DFT results

According to r2SCAN, B in an interstitial site of the Σ3 (111)[1-10] symmetrical tilt boundary in CsCl-structured NiAl (lowest-energy site, one solute atom per 0.57 nm²) has a shortest B-Al distance from the solute of 2.17 Å, a shortest B-Ni distance from the solute of 2.27 Å, a Bader charge of the B solute of -1.66 e and a Voronoi volume of the B solute of 9.7 Å³. At the r2SCAN level, interstitial B at the coincidence interface of Al3Sc(111) with Ti(0001) (most stable site, one solute atom per 0.87 nm², matched at 1:4 surface cells, rotated by 0°, Ti strained by -1.6% and -1.6%) (remark: an idealized interface, with no sites tried inside the Ti) shows a shortest B-Al distance from the solute of 2.12 Å, a shortest B-Ti distance from the solute of 2.12 Å, a shortest B-Sc distance from the solute of 2.27 Å and a Voronoi volume of the B solute of 10.0 Å³. At the r2SCAN level, interstitial B at the (211) twin boundary in θ-CuAl2 (lowest-energy site, one solute atom per 0.74 nm²) shows a shortest B-Al distance from the solute of 2.17 Å, a shortest B-Cu distance from the solute of 2.27 Å and a Voronoi volume of the B solute of 10.1 Å³. At the r2SCAN level, interstitial boron at the Σ = 5 (310)[001] symmetrical tilt grain boundary in Al3Sc (L12 structure) (lowest-energy site, one solute atom per 1.06 nm²) shows a shortest B-Al distance from the solute of 2.10 Å, a shortest B-Sc distance from the solute of 2.27 Å and a Voronoi volume of the B solute of 10.9 Å³.